Calculated properties

1. Al4Cu5 (I4/mmm, no. 139): r2SCAN density of states within about 0.4 eV of the Fermi energy 0.283 states/eV per atom
2. Ti3Zr3Ge2Si (P31m, no. 157), neutral Ge vacancy, supercell size: 27 atoms: HSE06 density of states within about 0.4 eV of the Fermi energy 0.454 states/eV per atom
3. Hf2Zr5NbN8 (P2/m): BEEF-vdW density of states within about 0.4 eV of the Fermi energy 0.328 states/eV per atom
4. AlGeTe3, nanosheet: r2SCAN density of states within about 0.4 eV of the Fermi energy 0.393 states/eV per atom
5. Mg2Co2Ge (C2/m), As substituting for Ge, 1 in 6: r2SCAN (remark: doubtful) density of states within about 0.4 eV of the Fermi energy 0.513 states/eV per atom, spin polarization P close to the Fermi level 1.46 %, M_tot per cell 6.613 Bohr magnetons, highest spin magnetic moment among all atomic sites 1.271 Bohr magnetons
6. Al3Ru4B2 (P4/mmm, no. 123), neutral C interstitial, supercell size: 36 atoms: HSE06 density of states within about 0.4 eV of the Fermi energy 0.146 states/eV per atom
7. SrLaGa2 (P-1): HSE06 density of states within about 0.4 eV of the Fermi energy 0.561 states/eV per atom
8. A15 Nb3Ge: PBEsol+SOC density of states within about 0.4 eV of the Fermi energy 1.134 states/eV per atom
9. Al2Co3Fe (P4/mmm, no. 123), neutral Al antisite on the Fe site, supercell size: 24 atoms: vdW-DF2 density of states within about 0.4 eV of the Fermi energy 0.503 states/eV per atom, spin polarization P close to the Fermi level -3.30 %, M_tot per cell 15.31 Bohr magnetons, highest spin magnetic moment among all atomic sites 2.734 Bohr magnetons
10. Zn7NiY2 (P-4m2, no. 115), neutral Ni antisite on the Zn site (site 1 of 5), supercell size: 30 atoms: TM density of states within about 0.4 eV of the Fermi energy 0.597 states/eV per atom
11. ordered Mg3In0.75Ga0.25 (P4/mmm, no. 123): r2SCAN density of states within about 0.4 eV of the Fermi energy 0.380 states/eV per atom
12. Pt2HfSi2 (I4/mmm, no. 139), neutral Si vacancy, supercell size: 25 atoms: TPSS density of states within about 0.4 eV of the Fermi energy 0.498 states/eV per atom